Calculated properties

Compound, Space group, System, Theory, Result
BaFe₂C₂O₇, "Cmcm, no. 63", -, r2SCAN, largest single-site spin moment (m_max) 3.480 μ_B
CrMnV₂O₈, "C2/m, no. 12", -1% biaxial strain in the (001) plane, PBE, largest single-site spin moment (m_max) 3.626 μ_B; strain energy per atom 1.601 meV per atom; average in-plane stress (tensile positive) -2.193 GPa
MnSiN2, Pna21, spins alternating (001) planes, PBEsol, largest single-site spin moment (m_max) 3.548 μ_B; energy relative to the FM-initialized state -271.5 meV per Mn atom
VSe, Cmcm, -, RPBE, largest single-site spin moment (m_max) 2.217 μ_B